Computed values

Calculations on TaRbSI2Cl2 [C2, no. 5] with PET-OMAD-S (machine-learned potential) (remark: doubtful: the cell and its end members may not have kept one structure) yield an energy of mixing ΔE$_{mix}$ (reference states: RbTaSCl$_{4}$ and RbTaSI$_{4}$, both in space group C2) of 5.260 meV/atom.